Calculated properties

[ωB97X-D3(BJ)] gaseous WCl5(py)⁺, singlet, cation of: pentachloro(pyridine)tungsten: Hirshfeld charge on the W atom = 0.62 e, least positive Hirshfeld charge on one Cl atom = -0.01 e, most positive Hirshfeld charge on one Cl atom = 0.06 e, Hirshfeld charge on the pyridine ligand = 0.37 e
[HSE] c-Si, Bi–F complex (Bi_Si–Fᵢ), spin magnetic moments of 0 and 1 μB in charge states +2 and +1, respectively (remark: one charge is never the lowest (negative U); the pair isn't bound at some charges): mass-weighted displacement ΔQ between the charge states (+2/+1) = 1.85 amu^½ Å, largest displacement of an atom between the charge states (+2/+1) = 0.22 Å
[BEEF-vdW on rev-vdW-DF2 geometries] (111) face of bare nickel, ordered monolayer of the phosphonic acid C11H25O3P (R-PO(OH)2 → RPO3H* + ½ H2, R = undecyl), surface density 3.85 molecules per nm², 1 in each cell (remark: not checked against measurements): reaction energy per molecule (from the uncoated surface and the gas, negative if favourable) = -1.47 eV, work function of the uncoated surface = 5.28 eV
[HISS] V_Si near the HfSiO₄/Si(001) interface, HfSiO₄ on the upper Si(001) face, interface 1, 4.6 Å into the Si, site with 4 Si bonds, E_F = E_VBM(Si), μ from Si (remark: one site in one model; a nearby site is lower; a lower state of another sort isn't counted; not checked against measurements): formation energy (charge +2) = 3.65 eV, formation energy (charge 0) = 3.86 eV, formation energy (charge -2) = 6.27 eV
[r²SCAN] BP (No. 216), under (111)[1-10] shear, all other stress components relaxed: volume change (at 1.4% shear strain) = 0.0 %, volume change (at 3.5% shear strain) = 0.0 %, volume change (at 7% shear strain) = 0.0 %, volume change (at 10.5% shear strain) = 0.1 %, volume change (at 14% shear strain) = 0.1 %, volume change (at 17.5% shear strain) = 0.0 %
[r²SCAN] AlN (space group P6_3mc) doped with 6.7×10²⁰ cm⁻³ of O replacing 1.39% of the N atoms, periodic charge-neutral doping, pristine r2SCAN lattice constants, SOC not included (remark: not checked against measurements): band velocity relative to the undoped band's (corrected for the array's band folding, at the Fermi surface) = 0.79, spectral weight kept by the unfolded band (at the Fermi surface) = 73 %, share of the band on O (at the Fermi surface) = 4.8 %, share of the band on the replaced atom before doping (at the Fermi surface) = 0.7 %
[RPBE//rev-vdW-DF2] H₂O* + F* → HF* + OH* on Mo(321) (10.8 F/nm² precoverage), supercell area of 1.11 nm² (remark: it binds differently on the clean surface): energy of the transition state less that on the clean surface, both relative to the gas = 1.68 eV
[binary-encounter-Bethe (BEB) theory on Hartree-Fock orbitals with an ωB97M-V threshold] gaseous SnF3(NH2), name: amidotrifluorotin (remark: this method missed its lab check): peak total electron-impact ionization cross section = 7.74 Å²